DFT results

With r2SCAN+rVV10, we obtain for the reaction [C11H19O2]* + Mo(CO)6 → [C11H19O2]Mo(CO)5* + CO at a full inhibitor layer of 2,2,6,6-tetramethyl-3,5-heptanedione (enol) (bound by Hthd + OH* → C11H19O2* + H2O; 1.8 per nm²), less one molecule per cell, on a-Al2O3 with a surface OH coverage of 7.2 per nm² (1.11 nm² supercell) (remark: one patch of a glass that a learned potential made; the slab has a lower form) a Bader net atomic charge of the reacting O at the saddle point of -1.26 e, a Bader net atomic charge of the reacting Mo at the saddle point of 1.44 e and a Bader net atomic charge of the reacting C at the saddle point of 1.16 e. Calculations on the reaction Ru(EtCp)2 → C14H17Ru* + H* (by C-H scission; Ru(EtCp)2 = bis(ethylcyclopentadienyl)ruthenium) at a full inhibitor layer of aniline (bound by aniline → C6H6N* + ½ H2; 2.0 per nm²), less one molecule per cell, on bare (110) face of tungsten (1.48 nm² supercell) with r2SCAN+rVV10 yield a reacting C-H distance at the transition state of 1.60 angstrom, a reacting H-W distance at the transition state of 1.82 angstrom and a reacting C-W distance at the transition state of 2.18 angstrom. With DD-PBE0 on HSE06 geometries, we obtain for a vacancy–H defect pair (V_O–H_i) in m-hafnia (charge -2, spin 1/2, on the O site with 4 Hf at a mean 2.20 Å, about C1 symmetry, nucleus: Hf with 6 O at 2.09 to 2.27 Å, with the most spin) (remark: hardly checked against measurements for such a metal; the orbital term is left out, and may be large; the isotropic part lacks core polarization) a ¹⁷⁷Hf isotropic hyperfine parameter a_iso of -18.3 MHz and a ¹⁷⁷Hf anisotropic hyperfine parameter b (A∥ = a + 2b) of -5.69 MHz. Calculations on the reaction O-H* + HfCl4 → O-HfCl3* + HCl on OH/H-terminated Si(100)-(2×1) (one of each per dimer, all OH on the same side of the dimer row) (10 Pa gas pressure, 1.18 nm² cell) with transition-state theory on HSE06-D3(BJ)//r2SCAN+rVV10 (remark: r2SCAN+rVV10 missed its lab check on sticking probabilities) yield an Arrhenius activation energy of the reaction from the adsorbed state at 250 °C of 0.62 eV, a decadic logarithm of the rate coefficient in s⁻¹ for reaction out of the adsorbed state at 250 °C of 6.5, a decadic logarithm of the reverse reaction rate constant, k in s⁻¹, at 250 °C of 11.3 and a log10 of the reaction probability per impingement at T = 250 °C of 0.0. Calculations on an interstitial Li at the 180° domain wall on (010) in polar orthorhombic (Pca21) Hf0.5Zr0.5O2 (with tetragonal displacements inverted across the wall and no slip of the polar layers, giving local Pbca order, alternating cation planes normal to c, charge state +1, defect occupying (0, 0, 0.5) in reduced coordinates of the nonpolar parent, 53 Å² of wall per defect, wall motion taking oxygen across the cation plane) with LDA on r2SCAN+rVV10 geometries (remark: not checked against measurements) yield a domain-wall motion barrier without the defect, for the same wall area of 0.766 eV. Calculations on rock-salt HfN (Fm-3m) (averaged over orientations, single crystal with fully diffuse surfaces) with PBEsol + a Boltzmann size-effect model (remark: not checked against measurements; its bulk resistivity comes from a calculation that missed its lab check) yield a resistivity at 295 K for a film thickness of 5 nm of 17.1 micro-ohm cm, a resistivity at 295 K for a film thickness of 10 nm of 13.8 micro-ohm cm, a resistivity at 295 K for a film thickness of 20 nm of 12.2 micro-ohm cm and a resistivity at 295 K for a film thickness of 50 nm of 11.3 micro-ohm cm. With r2SCAN+rVV10, we obtain for OH adsorbed on bare TiN(100) (coverage 0.86 per nm², intact) a surface deformation energy of 0.79 eV, an E(adsorbate in adsorbed geometry) − E(relaxed free adsorbate) of 0.01 eV, an interaction term of the adsorption energy, with adsorbate and surface in their deformed geometries of -4.87 eV, a ΔEc,nl on adsorption (nonlocal dispersion term) of -0.08 eV, a zero-point energy change upon adsorption (ΔZPE) of 0.10 eV and an ω_max of the adsorbate (harmonic) of 3858 cm⁻¹. With LAK on r2SCAN geometries, we obtain for an In atom (bonded to 6 O at 2.14 to 2.28 Å) in amorphous multicomponent oxide with In, Ga and Zn cations in a mole ratio of 4:1:1 (defect-free quenched configuration #4) (remark: such values missed their lab check, which had only other elements; a learned potential made the glass; the sign means little, as η is near 1) a ¹¹⁵In nuclear quadrupole coupling constant (C_Q) of -156 MHz.